Computed values

## Ba2IrAgN (P4/mmm)
r2SCAN+rVV10 results
principal EFG component Vzz at the N site: -4.32 ×10²¹ V/m²
(Vxx − Vyy)/Vzz at the N site: 0.00
unsigned quadrupole coupling constant (QCC) of N: 2.13 MHz
highest nuclear quadrupole resonance frequency of nitrogen: 1.60 MHz

## SrCrHO2 (P4/mmm)
r2SCAN meta-GGA results
principal EFG component Vzz at the H site: 1.20 ×10²¹ V/m²
(Vxx − Vyy)/Vzz at the H site: 0.00
unsigned quadrupole coupling constant (QCC) of H: 0.083 MHz
highest nuclear quadrupole resonance frequency of hydrogen: 0.062 MHz

## IrAgGa4 (Cmmm)
r2SCAN meta-GGA results
principal EFG component Vzz at the Ag site: -7.67 ×10²¹ V/m²
(Vxx − Vyy)/Vzz at the Ag site: 0.42
principal EFG component Vzz at the Ga site: -9.47 ×10²¹ V/m²
(Vxx − Vyy)/Vzz at the Ga site: 0.69
unsigned quadrupole coupling constant (QCC) of Ga: 39.1 MHz
highest nuclear quadrupole resonance frequency of gallium: 21.1 MHz

## Rb(H2SO4)(HSO4) (P21/c)
r2SCAN meta-GGA results
principal EFG component Vzz at the Rb site: -2.25 ×10²¹ V/m²
(Vxx − Vyy)/Vzz at the Rb site: 0.15
unsigned quadrupole coupling constant (QCC) of Rb: 7.25 MHz
highest nuclear quadrupole resonance frequency of rubidium: 3.64 MHz

## K2Ag2GeBr6 (C2/m)
r2SCAN+rVV10 results
principal EFG component Vzz at the Ge site: 2.57 ×10²¹ V/m²
(Vxx − Vyy)/Vzz at the Ge site: 0.20
unsigned quadrupole coupling constant (QCC) of Ge: 12.2 MHz
highest nuclear quadrupole resonance frequency of germanium: 2.02 MHz

## K2PuCl4F2 (P-1)
r2SCAN+U results
principal EFG component Vzz at the K site: 1.05 ×10²¹ V/m²
(Vxx − Vyy)/Vzz at the K site: 0.88
unsigned quadrupole coupling constant (QCC) of K: 1.53 MHz
highest nuclear quadrupole resonance frequency of potassium: 0.856 MHz
principal EFG component Vzz at the F site: 4.92 ×10²¹ V/m²
(Vxx − Vyy)/Vzz at the F site: 0.31

## Fe2AlGe (P4/mmm)
r2SCAN meta-GGA results
principal EFG component Vzz at the Fe site: -3.86 ×10²¹ V/m²
(Vxx − Vyy)/Vzz at the Fe site: 0.34
principal EFG component Vzz at the Al site: -1.56 ×10²¹ V/m²
(Vxx − Vyy)/Vzz at the Al site: 0.00
unsigned quadrupole coupling constant (QCC) of Al: 5.55 MHz
highest nuclear quadrupole resonance frequency of aluminum: 1.66 MHz

## K6MgBr8 (Fm-3m)
r2SCAN+rVV10 results
principal EFG component Vzz at the K site: 1.17 ×10²¹ V/m²
(Vxx − Vyy)/Vzz at the K site: 0.61
unsigned quadrupole coupling constant (QCC) of K: 1.71 MHz
highest nuclear quadrupole resonance frequency of potassium: 0.906 MHz
principal EFG component Vzz at the Mg site: 0.00 ×10²¹ V/m²

## RuRh3In4 (P4/mmm)
r2SCAN meta-GGA results
principal EFG component Vzz at the Ru site: 2.97 ×10²¹ V/m²
(Vxx − Vyy)/Vzz at the Ru site: 0.00
unsigned quadrupole coupling constant (QCC) of Ru: 33.0 MHz
highest nuclear quadrupole resonance frequency of ruthenium: 9.91 MHz

## Sb(TeO3)Cl (Pnma)
r2SCAN+rVV10 results
principal EFG component Vzz at the Sb site: -34.6 ×10²¹ V/m²
(Vxx − Vyy)/Vzz at the Sb site: 0.04
unsigned quadrupole coupling constant (QCC) of Sb: 455 MHz
highest nuclear quadrupole resonance frequency of antimony: 136 MHz
principal EFG component Vzz at the Te site: -48.4 ×10²¹ V/m²
(Vxx − Vyy)/Vzz at the Te site: 0.09

## FrEuBi (P4/nmm)
r2SCAN+rVV10 results
principal EFG component Vzz at the Bi site: 11.8 ×10²¹ V/m²
(Vxx − Vyy)/Vzz at the Bi site: 0.09
unsigned quadrupole coupling constant (QCC) of Bi: 120 MHz
highest nuclear quadrupole resonance frequency of bismuth: 20.0 MHz

## Mg3InAl (Pnma)
r2SCAN meta-GGA results
principal EFG component Vzz at the In site: -2.61 ×10²¹ V/m²
(Vxx − Vyy)/Vzz at the In site: 0.28
unsigned quadrupole coupling constant (QCC) of In: 48.8 MHz
highest nuclear quadrupole resonance frequency of indium: 8.08 MHz
principal EFG component Vzz at the Al site: -0.58 ×10²¹ V/m²
(Vxx − Vyy)/Vzz at the Al site: 0.59

## LaFeHf2N4 (Cmcm)
r2SCAN meta-GGA results
principal EFG component Vzz at the La site: -10.6 ×10²¹ V/m²
(Vxx − Vyy)/Vzz at the La site: 0.74
unsigned quadrupole coupling constant (QCC) of La: 52.9 MHz
highest nuclear quadrupole resonance frequency of lanthanum: 10.7 MHz
principal EFG component Vzz at the Fe site: 1.51 ×10²¹ V/m²
(Vxx − Vyy)/Vzz at the Fe site: 0.27

## NbCrNi6 (Pmm2)
r2SCAN meta-GGA results
principal EFG component Vzz at the Nb site: 2.07 ×10²¹ V/m²
(Vxx − Vyy)/Vzz at the Nb site: 0.94
unsigned quadrupole coupling constant (QCC) of Nb: 16.0 MHz
highest nuclear quadrupole resonance frequency of niobium: 2.47 MHz
principal EFG component Vzz at the Cr site: 1.43 ×10²¹ V/m²
(Vxx − Vyy)/Vzz at the Cr site: 0.04

## SrSnS2F (P4/nmm)
r2SCAN meta-GGA results
principal EFG component Vzz at the F site: 1.70 ×10²¹ V/m²
(Vxx − Vyy)/Vzz at the F site: 0.00

## CaAg7Al5 (Imm2)
r2SCAN meta-GGA results
principal EFG component Vzz at the Ca site: 0.49 ×10²¹ V/m²
(Vxx − Vyy)/Vzz at the Ca site: 0.02
unsigned quadrupole coupling constant (QCC) of Ca: 0.479 MHz
highest nuclear quadrupole resonance frequency of calcium: 0.103 MHz

## Ir4Zn3Ga (I4/mmm)
r2SCAN meta-GGA results
principal EFG component Vzz at the Ga site: 0.05 ×10²¹ V/m²
(Vxx − Vyy)/Vzz at the Ga site: 0.00
unsigned quadrupole coupling constant (QCC) of Ga: 0.214 MHz
highest nuclear quadrupole resonance frequency of gallium: 0.107 MHz

## V2CrPtN (P4/mmm)
r2SCAN meta-GGA results
principal EFG component Vzz at the V site: -6.01 ×10²¹ V/m²
(Vxx − Vyy)/Vzz at the V site: 0.07
unsigned quadrupole coupling constant (QCC) of V: 7.56 MHz
highest nuclear quadrupole resonance frequency of vanadium: 1.62 MHz
principal EFG component Vzz at the Cr site: -3.98 ×10²¹ V/m²
(Vxx − Vyy)/Vzz at the Cr site: 0.00

## ordered AgIn0.5Ga0.5 (R3m)
r2SCAN meta-GGA results
principal EFG component Vzz at the In site: -5.96 ×10²¹ V/m²
(Vxx − Vyy)/Vzz at the In site: 0.00
unsigned quadrupole coupling constant (QCC) of In: 111 MHz
highest nuclear quadrupole resonance frequency of indium: 18.6 MHz
principal EFG component Vzz at the Ga site: -5.94 ×10²¹ V/m²
(Vxx − Vyy)/Vzz at the Ga site: 0.00

## K2FeMo2O8·2H2O (P-1)
r2SCAN+U results
principal EFG component Vzz at the Mo site: -0.95 ×10²¹ V/m²
(Vxx − Vyy)/Vzz at the Mo site: 0.85
unsigned quadrupole coupling constant (QCC) of Mo: 0.505 MHz
highest nuclear quadrupole resonance frequency of molybdenum: 0.137 MHz

## TiSeS (P21/m)
r2SCAN+rVV10 results
principal EFG component Vzz at the Ti site: -1.92 ×10²¹ V/m²
(Vxx − Vyy)/Vzz at the Ti site: 0.09
unsigned quadrupole coupling constant (QCC) of Ti: 11.5 MHz
highest nuclear quadrupole resonance frequency of titanium: 2.46 MHz
principal EFG component Vzz at the Se site: 4.00 ×10²¹ V/m²
(Vxx − Vyy)/Vzz at the Se site: 1

## V6ZnGa (Amm2)
r2SCAN meta-GGA results
principal EFG component Vzz at the Zn site: 0.60 ×10²¹ V/m²
(Vxx − Vyy)/Vzz at the Zn site: 0.87
unsigned quadrupole coupling constant (QCC) of Zn: 1.78 MHz
highest nuclear quadrupole resonance frequency of zinc: 0.480 MHz
principal EFG component Vzz at the Ga site: 0.36 ×10²¹ V/m²
(Vxx − Vyy)/Vzz at the Ga site: 0.23

## Na2AgRhF8 (Cmmm)
r2SCAN meta-GGA results
principal EFG component Vzz at the Na site: -0.46 ×10²¹ V/m²
(Vxx − Vyy)/Vzz at the Na site: 0.84
unsigned quadrupole coupling constant (QCC) of Na: 1.16 MHz
highest nuclear quadrupole resonance frequency of sodium: 0.642 MHz
principal EFG component Vzz at the Ag site: 7.06 ×10²¹ V/m²
(Vxx − Vyy)/Vzz at the Ag site: 0.48

## cesium silver antimony chloride double perovskite
r2SCAN+rVV10 results
principal EFG component Vzz at the Cs site: 0.00 ×10²¹ V/m²
principal EFG component Vzz at the Ag site: 0.00 ×10²¹ V/m²
principal EFG component Vzz at the Sb site: 0.00 ×10²¹ V/m²
principal EFG component Vzz at the Cl site: 13.1 ×10²¹ V/m²
(Vxx − Vyy)/Vzz at the Cl site: 0.00
unsigned quadrupole coupling constant (QCC) of Cl: 25.9 MHz